{"compound": "free-standing (-111) slab of monoclinic (P21/c) HfO2 with 3 cation layers", "system": "before adsorption", "method": "r²SCAN+rVV10", "remark": "not checked against measurements", "average nearest-neighbour bond length in cation plane 1 counted inwards from the surface (mean of upper and lower faces) [Å]": 2.106, "average nearest-neighbour bond length in cation plane 2 counted inwards from the surface (mean of upper and lower faces) [Å]": 2.125}
{"compound": "Pca2_1 Hf0.5Zr0.5O2 (111) slab in vacuum (5 cation layers)", "system": "polar axis along c, alternating Hf/Zr layers, 1 extra O per 45 Å² on each face, bound as peroxide", "method": "r²SCAN+rVV10", "remark": "not checked against measurements", "average bond length in cation layer 1 from the positive polar surface [Å]": 2.145, "average bond length in cation layer 2 from the positive polar surface [Å]": 2.129, "average bond length in cation layer 3 from the positive polar surface [Å]": 2.130, "average bond length in cation layer 4 from the positive polar surface [Å]": 2.130, "average bond length in cation layer 5 from the positive polar surface [Å]": 2.141}
{"compound": "Pca2_1 ZrO2 (101) slab in vacuum (5 cation layers)", "system": "polar axis along c, clean surfaces, labeled by the as-cut polarization", "method": "r²SCAN+rVV10", "remark": "not checked against measurements; the film left that phase as it relaxed, and what it became depends on the search", "average bond length in cation layer 1 from the positive polar surface [Å]": 2.078, "average bond length in cation layer 2 from the positive polar surface [Å]": 2.103, "average bond length in cation layer 3 from the positive polar surface [Å]": 2.121, "average bond length in cation layer 4 from the positive polar surface [Å]": 2.104, "average bond length in cation layer 5 from the positive polar surface [Å]": 2.078}